DFT results

amorphous SiO2 with 4.1 OH per nm², band of the antisymmetric deformation of CH3 bonded to C (3 modes per cell) at the reacting site before the step O-H* + (O)2Hf(NEtMe)2* → (O)3Hf(NEtMe)* + HNEtMe (earlier: Hf(NEtMe)4 binds at O-H and loses NEtMe as HNEtMe, then the grafted group loses NEtMe as HNEtMe to another O-H), 1.5 nm² cell by r2SCAN+rVV10 (remark: such values missed their lab check in r2SCAN+rVV10; one small patch, and a learned potential made the glass) → intensity-weighted mean harmonic frequency 1485 cm-1, ω_harm (D in place of H) 1066 cm-1